DFT results

Task: estimate the DFT-HSE06 result for a nearest-neighbor Li_Al–O_N pair in aluminum nitride (charge +1, spin 1, about Cs symmetry, nucleus: Al with 4 N at 1.87 to 1.92 Å, 1.92 Å from the atom with the most spin, mean of 2 alike) (remark: the isotropic part lacks core polarization).
Answer: principal ²⁷Al hyperfine coupling of smallest magnitude -9.95 MHz, ²⁷Al principal hyperfine constant Aii (middle in magnitude) -12.7 MHz and aluminum-27 A-tensor principal value with the largest magnitude -13.0 MHz